First-principles data

We ran LDA on the ZnCdMgO3(11-20) surface in #156 (7.9 Å film) and found that its calculated minimum direct band gap is 0.828 eV. We ran LDA on Mo2VHf in #10 and found that its DOS within ~0.4 eV of E_F is 1.024 states/eV per atom. When a 2D sheet of Pt2TiS2Se4 in #8 (2 layers) is calculated with PBE+D3(BJ), the hole effective mass m_h* harmonically averaged over directions is 0.408 m₀. We ran PBEsol on AlZr2Sb in #31 and found that its mean atomic volume is 20.7 Å^3/atom. When Ta substituting for Hf in SrHfO3 in Pnma (1 in 8) is calculated with PBEsol (remark: doubtful), the net μ_spin per cell is 0.254 Bohr magnetons and the largest on-site spin moment is 0.054 Bohr magnetons. We ran PBEsol on a substitutional indium impurity at the gallium site (InGa) (site 3 of 5) in AlGa5As6 in #156 (1 in 20) and found that its substitution energy is 0.36 eV. When the Y2SSe2(11-20) surface in #187 (8.8 Å film) is calculated with PBE, the electron affinity is 3.31 eV. When the TiHf2C3(110) surface in #139 (9.0 Å film) is calculated with r2SCAN, the electron work function is 4.09 eV. When the (110) surface of Pb2SSe in P4/mmm (6.0 Å film) is calculated with PBEsol, the surface energy per unit area is 0.18 J m-2. When a neutral N interstitial in TiMo2CrB4 in Amm2 (24-atom cell, from the pure elements) is calculated with PET-OMat-S (machine-learned potential), the defect formation enthalpy ΔH_f is 1.94 eV. We ran PBEsol on PdCdO2 in #53 and found that its mean atomic volume is 14.0 Å^3/atom. We ran PBEsol on a neutral lithium-on-phosphorus antisite defect (LiP) in BaLi4P2 in #141 (28-atom cell, from the pure elements) and found that its defect formation enthalpy ΔH_f is 3.93 eV.